Calculated properties

According to DFT (r2SCAN), CoSi₄ (#152) has an optical absorption per unit volume of a small spherical particle in water between 400 and 700 nm of 6.2 μm²/μm³ and an optical absorption per unit volume of a small spherical particle in water between 700 and 1350 nm of 2.8 μm²/μm³.
At the r²SCAN+rVV10 level, C9H8Cl2O (P21/c) shows an electron effective mass of 2.50 m₀.